Computed values

Compound	System	Method	Remark	Result
C2H2* → 2 CH* on O-precovered Ru(0001) (3.9 O/nm²)	simulation cell of 1.02 nm² in the surface plane	rev-vdW-DF2	this method missed its lab check on clean surfaces' barriers	activation energy from the adsorbed reactant 0.89 eV; activation energy of the reverse reaction from the separately adsorbed products 0.86 eV; difference in gas-referenced transition-state energy between the covered and clean surfaces (covered − clean) 0.61 eV
the reaction Al(CH3)Br2* → AlBr2* + CH3* on Mo(111)	-	RPBE//rev-vdW-DF2	-	activation energy from the adsorbed reactant 0.63 eV; transition-state level on the energy profile, with the gas-phase reactant as zero -1.94 eV